Computed values

Task: estimate the RPBE//r²SCAN+rVV10 result for the reaction Cu(NMe3)* + NMe3(g) → Cu(NMe3)2* at a top Cu atom (originally bonded to 4 Cl) on CuCl2(001) (1.67 nm² cell) (remark: not checked against measurements; a lower magnetic state may exist; a state may be metastable; its electronic state is in doubt).
Answer: reaction energy of the ligand's uptake 0.39 eV

Q: What does BEEF-vdW on rescaled rev-vdW-DF2 geometries give for the Si/Ti-terminated (131) surface of C54-type TiSi2 containing one F-on-Ti point defect 4.6 Å deep (axes a < b < c, F relaxes off the site) (remark: the same calculation in rev-vdW-DF2 missed its lab check on pure metals; a host atom moved far off its site)?
A: The substitution energy (F taken from gaseous HF minus ½ H2, Ti returned to solid Ti) is 4.43 eV.

Q: What does a mean-field microkinetic model on RPBE//rev-vdW-DF2 (worse than guessing on published processes) give for plasma-free ALD of iridium on (111)-oriented iridium using cyclopentadienyliridium dicarbonyl and then NH3 (doses: 10 Pa for 2 s then 100 Pa for 10 s, with 5 s purges) (remark: this model missed its lab check; the precursor already loosens a ligand as it lands; the model has no sink for the precursor's carbon, so any that stays limits growth; no growth of Ir; that may be false, as this functional puts deposition too far uphill)?
A: The net Ir growth per cycle (100 °C) is 0.00 atoms/nm².

Task: estimate the r²SCAN+rVV10 result for SiCl4 adsorbed on fluorinated monoclinic HfO2(001), with 7.6 bridging F per nm² (coverage 0.95 per nm², reacted: split into SiCl3 (on Hf and O) and Cl (on Hf), 1 Si-Cl bond opened) (remark: not checked against measurements; one of several forms of this termination; the surface is metastable, as it has a lower form; other products may be lower).
Answer: reactive adsorption energy from the gas (negative if exothermic) -1.68 eV

Q: What does r2SCAN give for a silicon vacancy defect in Ru2Si (Pnma) (remark: this method missed its lab check on diffusion in compounds; its lowest form is Ru vacancy plus Ru on Si's site)?
A: The migration barrier (along a) is 2.87 eV, the activation energy of diffusion, formation plus migration (along a, stoichiometric crystal at 300 °C) is 5.11 eV, the saddle-point energy relative to the unreconstructed defect (along a) is 2.30 eV, the migration barrier (along b) is 2.05 eV, the activation energy of diffusion, formation plus migration (along b, stoichiometric crystal at 300 °C) is 4.29 eV and the migration barrier counted from the lowest metastable state on its path (along b) is 1.67 eV.

Task: estimate the LAK on r²SCAN geometries result for a Zn atom (bonded to 3 O; to 4 O without the defect; 2.25 Å from the defect) at an O vacancy (charge +2; the missing O was bonded to 1 In, 1 Ga and 1 Zn; nearest metals Zn at 2.2 Å, Ga at 3.0 Å, Zn at 3.4 Å, In at 3.4 Å and Zn at 3.4 Å) in low-density a-InGaZnO4 (ρ = 5.24 g/cm³) (remark: such values missed their lab check; a learned potential made the glass; the structure isn't a minimum in HSE06; includes a lasting rearrangement of the glass).
Answer: quadrupole coupling C_Q of ⁶⁷Zn 55.3 MHz

Q: What does HSE06+rVV10 on r²SCAN+rVV10 geometries give for Sb adatom on a free-standing 1H-WSe2 monolayer with a V_Se2 column vacancy (top and bottom Se of the same column missing) (remark: the same calculation in r2SCAN+rVV10 missed its lab check)?
A: The binding energy (at its deepest site, against the free atom, positive if bound) is 3.18 eV, the energy relative to the free atom (at the transition state for passing through) is -0.73 eV, the energy relative to an adatom on the pristine sheet (at its deepest site) is -2.87 eV and the energy relative to an adatom on the pristine sheet (at the transition state for passing through) is -0.42 eV.

Task: estimate the RPBE//rev-vdW-DF2 result for Mo(110) with adsorbed MoO(C2H4)Cl3 (remark: the same calculation in rev-vdW-DF2 missed its lab check; some starts fell apart, so it may be short-lived).
Answer: formation energy (against Mo(s), CH4(g), HCl(g), H2O(g) and H2(g)) -1.75 eV

Task: estimate the rev-vdW-DF2//r²SCAN+rVV10 result for the reaction GeH4 → GeH3* + H* on amorphous Al2O3 with 7.2 OH per nm² (1.11 nm² cell) (remark: r2SCAN+rVV10 missed its lab check on barriers; one patch of a glass that a learned potential made; the slab has a lower form).
Answer: transition-state energy (relative to the separated reactants) 1.00 eV

Task: estimate the r²SCAN on PBEsol geometries result for randomly distributed substitutional Si on W sites in W2N (I41/amd) (3.1 per 100 lattice sites, or 5% of the W sites) (remark: many defects may have changed form on relaxing).
Answer: rough share of the projected density of states at the Fermi level (on W) 93 %, rough share of the projected density of states at the Fermi level (on N) 7 % and rough share of the projected density of states at the Fermi level (on Si) 1 %

Q: What does PBEsol on rescaled r²SCAN geometries give for a freestanding [100]-oriented nanowire, 1.71 nm in diameter, of NiAl (Pm-3m) (56 atoms per repeat, as Al28Ni28, 300 K, current along the wire) (remark: not checked against measurements)?
A: The ballistic conductance (Fermi level shifted by -0.2 eV) is 23.4 G₀, the ballistic conductance (Fermi level shifted by -0.1 eV) is 23.8 G₀, the ballistic conductance (Fermi level shifted by +0.1 eV) is 23.5 G₀ and the ballistic conductance (Fermi level shifted by +0.2 eV) is 23.8 G₀.

Task: estimate the PBE0-D3(BJ) result for the gas-phase reaction SiI3N(C(CH3)(NCH3))(CH3) → CH3NC(CH3)NCH2 + SiHI3 (remark: not checked against measurements).
Answer: reaction enthalpy at 298 K 230.7 kJ/mol and reaction entropy at 298 K and 1 bar 190 J/(mol K)